Simulation summary

amorphous hydrogenated silicon with 10 at.% hydrogen content (simulated as H12Si108), reaction Si-H + NH3 → Si-NH2 + H2 of one molecule with one Si-H bond, at one 1.5 Å bond picked as typical, with the attacked Si bonded to H at 1.50, Si at 2.30, Si at 2.32 and Si at 2.32 Å, and the leaving H to 1 Si, with the molecule beside it, before it reacts / r2SCAN+rVV10 (remark: a learned potential made the glass; other bonds change too) / partial charge of the attacked silicon from Bader analysis 0.74 e / QTAIM charge of the leaving H atom -0.66 e / net Bader charge on the reacting molecule's N -1.35 e / Bader charge of the transferred hydrogen 0.44 e
amorphous SiBCN (hydrogen content 8 at.%, cell composition Si28B24N54C8H10), reaction Si-C + CH3OH → Si-OCH3 + H-C of one molecule with one Si-C bond, before the molecule arrives at one representative 1.9 Å Si–C bond, attacked Si coordinated by 2 N and 2 C, leaving C by 2 B and 2 Si at 95°, 115° and 130° to that bond / r2SCAN+rVV10 (remark: the glass is a bond-switching model) / partial charge of the attacked silicon from Bader analysis 2.88 e / QTAIM charge of the leaving C atom -2.61 e
amorphous organosilicate dielectric (SiCOH) containing one -CH3 group per silicon atom (simulated as Si22C22O33H66), reaction Si-O + CH3OH → Si-OCH3 + H-O of one molecule with one Si-O bond, reactant complex, one 1.63 Å Si–O bond chosen for a low-energy product, attacked Si bonded to 4 O, leaving O bonded to 2 Si at 128° to the reacting bond / r2SCAN+rVV10 (remark: the glass is a bond-switching model) / partial charge of the attacked silicon from Bader analysis 3.26 e / QTAIM charge of the leaving O atom -1.64 e / net Bader charge on the reacting molecule's O -1.19 e / Bader charge of the transferred hydrogen 0.62 e
P2O5-SiO2 glass with an atomic ratio Si:P of 8:1 (model composition Si32P4O74), reaction Si-O + CH3OH → Si-OCH3 + H-O of one molecule with one Si-O bond, at one 1.63 Å bond picked for a low transition state, with the attacked Si bonded to 4 O, and the leaving O to 1 P and 1 Si at an angle of 155° to the bond, at the transition state / r2SCAN+rVV10 (remark: the glass is a bond-switching model) / partial charge of the attacked silicon from Bader analysis 3.25 e / QTAIM charge of the leaving O atom -1.50 e / net Bader charge on the reacting molecule's O -1.36 e / Bader charge of the transferred hydrogen 0.70 e
hydrogenated amorphous silicon carbide (SiC:H) with 42% H (modelled as Si40C44H60), reaction Si-H + HBr → Si-Br + H2 of one molecule with one Si-H bond, at one 1.48 Å bond picked as typical, with the attacked Si bonded to 1 H and 3 C, and the leaving H to 1 Si, in the product / r2SCAN+rVV10 (remark: the glass is a bond-switching model) / partial charge of the attacked silicon from Bader analysis 2.70 e / net Bader charge on the reacting molecule's Br -0.67 e
densified glassy SiO2, reaction Si-O + H2 → Si-H + H-O of one molecule with one Si-O bond, pre-reaction complex at one 1.65 Å bond chosen for a low-energy transition state, attacked Si bonded to 4 O, leaving O bonded to 2 Si, Si–O–Si angle 124° / r2SCAN+rVV10 (remark: the glass is a bond-switching model) / partial charge of the attacked silicon from Bader analysis 3.25 e / QTAIM charge of the leaving O atom -1.63 e / QTAIM charge of the molecule's attacking H atom 0.01 e / Bader charge of the transferred hydrogen 0.00 e
vitreous Si2N2O, reaction Si-N + H2S → Si-SH + H-N of one molecule with one Si-N bond, before reaction with the molecule nearby, attacked Si[1O, 3N] on a representative 1.75 Å bond, leaving N[3Si] at 87° and 134° to the bond / r2SCAN+rVV10 (remark: a learned potential made the glass) / partial charge of the attacked silicon from Bader analysis 3.13 e / QTAIM charge of the leaving N atom -2.26 e / net Bader charge on the reacting molecule's S 0.00 e / Bader charge of the transferred hydrogen 0.02 e
amorphous Si44O66 (SiOₓ, x = 1.5), reaction Si-Si + H2 → Si-H + H-Si of one molecule with one Si-Si bond, at one 2.36 Å bond picked for a low transition state, with the attacked Si bonded to 2 O and 2 Si, and the leaving Si to 2 O and 2 Si at angles of 97°, 115° and 117° to the bond, at the transition state / r2SCAN+rVV10 (remark: the glass is a bond-switching model; other bonds change too; the highest of 2 saddles) / partial charge of the attacked silicon from Bader analysis 1.86 e / QTAIM charge of the leaving Si atom 1.84 e / QTAIM charge of the molecule's attacking H atom -0.46 e / Bader charge of the transferred hydrogen -0.69 e
vitreous Si4O5N2, reaction Si-N + H2 → Si-H + H-N of one molecule with one Si-N bond, at the transition state, for one typical 1.73 Å Si–N bond, with the attacked Si bonded to 2 O and 2 N and the leaving N to 3 Si at 131° and 131° to the bond / r2SCAN+rVV10 (remark: a learned potential made the glass; the attacked bond doesn't fully break; a higher saddle may lie on the way) / partial charge of the attacked silicon from Bader analysis 3.16 e / QTAIM charge of the leaving N atom -2.07 e / QTAIM charge of the molecule's attacking H atom -0.63 e / Bader charge of the transferred hydrogen 0.42 e
vitreous Hf2Si2O5N2, reaction Si-O + HCl → Si-Cl + H-O of one molecule with one Si-O bond, after reaction, 1.62 Å bond chosen as representative, attacked SiO_4 site, leaving O bound to 1 Si and 2 Hf at 125° and 126° to the reacting bond / r2SCAN+rVV10 (remark: a learned potential made the glass; other bonds change too; the molecule falls apart with no barrier; the attacked bond doesn't fully break) / partial charge of the attacked silicon from Bader analysis 3.21 e / QTAIM charge of the leaving O atom -1.50 e / net Bader charge on the reacting molecule's Cl -0.70 e / Bader charge of the transferred hydrogen 0.64 e
BSG (Si30B8O72, B:Si = 4:15), reaction Si-O + HCl → Si-Cl + H-O of one molecule with one Si-O bond, at one 1.62 Å bond picked for a low transition state, with the attacked Si bonded to 4 O, and the leaving O to 1 B and 1 Si at an angle of 136° to the bond, at the transition state / r2SCAN+rVV10 (remark: the glass is a bond-switching model) / partial charge of the attacked silicon from Bader analysis 3.16 e / QTAIM charge of the leaving O atom -1.46 e / net Bader charge on the reacting molecule's Cl -0.74 e / Bader charge of the transferred hydrogen 0.65 e
amorphous Si40O70 (SiOₓ, x = 1.75), reaction Si-O + H2 → Si-H + H-O of one molecule with one Si-O bond, at one typical 1.61 Å bond of the attacked SiO4 unit, leaving O shared by 2 Si with a bond angle of 123°, transition-state values / r2SCAN+rVV10 (remark: the glass is a bond-switching model; the highest of 2 saddles) / partial charge of the attacked silicon from Bader analysis 3.21 e / QTAIM charge of the leaving O atom -1.54 e / QTAIM charge of the molecule's attacking H atom -0.62 e / Bader charge of the transferred hydrogen 0.60 e
amorphous hydrogenated silicon-rich nitride (SiN:H) with 13 atomic percent hydrogen (simulation cell Si52N56H16), reaction Si-H + HBr → Si-Br + H2 of one molecule with one Si-H bond, at one 1.48 Å bond picked as typical, with the attacked Si bonded to 1 H, 2 N and 1 Si, and the leaving H to 1 Si, at the transition state / r2SCAN+rVV10 (remark: the glass is a bond-switching model; the highest of 3 saddles; a higher saddle may lie on the way) / partial charge of the attacked silicon from Bader analysis 1.74 e / QTAIM charge of the leaving H atom 0.05 e / net Bader charge on the reacting molecule's Br -0.67 e / Bader charge of the transferred hydrogen -0.12 e
amorphous SiOCN with 11% H (modelled as Si40O40N18C10H14), reaction Si-O + HBr → Si-Br + H-O of one molecule with one Si-O bond, at one 1.67 Å bond picked for a low product, with the attacked Si bonded to 3 O and 1 C, and the leaving O to 2 Si at an angle of 153° to the bond, at the transition state / r2SCAN+rVV10 (remark: the glass is a bond-switching model) / partial charge of the attacked silicon from Bader analysis 2.98 e / QTAIM charge of the leaving O atom -1.52 e / net Bader charge on the reacting molecule's Br -0.65 e / Bader charge of the transferred hydrogen 0.60 e
vitreous HfSiO4, reaction Si-O + H2S → Si-SH + H-O of one molecule with one Si-O bond, TS, typical Si–O bond of 1.66 Å, attacked Si: 4 O, leaving O: 1 Si, 2 Hf at 100°, 101° to the bond / r2SCAN+rVV10 (remark: a learned potential made the glass; leaves out any barrier to the bond's final parting; a higher saddle may lie on the way) / partial charge of the attacked silicon from Bader analysis 3.14 e / QTAIM charge of the leaving O atom -1.43 e / net Bader charge on the reacting molecule's S -0.49 e / Bader charge of the transferred hydrogen 0.57 e
hybrid organosilica glass (SiCOH) with CH2 substituted for one in four bridging oxygens (simulation cell Si32C16O48H32), reaction Si-O + CH3OH → Si-OCH3 + H-O of one molecule with one Si-O bond, at one 1.64 Å bond picked for a low product, with the attacked Si bonded to 3 O and 1 C, and the leaving O to 2 Si at an angle of 135° to the bond, before the molecule comes / r2SCAN+rVV10 (remark: the glass is a bond-switching model) / partial charge of the attacked silicon from Bader analysis 3.15 e / QTAIM charge of the leaving O atom -1.64 e